Calculated properties

According to a search for hops corrected in HSE06 (with a learned potential, which alone relaxed some or all structures), Lu2Mg3O6 in C2/c (ion: Cu, by: interstitial, directions: 1) has a migration barrier for interstitial Cu along the easiest path, by HSE06 of 3.42 eV. According to a search for hops corrected in HSE06 (with a learned potential, which alone relaxed some or all structures), O6Si2W in C2/c (remark: here with no correction for the supercell's size) has a migration barrier for interstitial Cu along the easiest path, by HSE06 of 0.55 eV. At the HSE06 (on a learned potential's structures, which DFT didn't relax again where its forces were small, with any size correction from that potential's own relaxations, and in HSE06's lattice) level, LiN5Sc2Ti2 in P4_1 (ion: Cu, by: interstitial, directions: 1) shows a migration barrier for interstitial Cu along the easiest path, by HSE06 of 3.10 eV. At the a search for hops corrected in HSE06 (with a learned potential, which alone relaxed some or all structures) level, Hf2TiO6 in P21/c (ion: Cu, by: interstitial, directions: 1) shows a migration barrier for interstitial Cu along the easiest path, by HSE06 of 1.60 eV.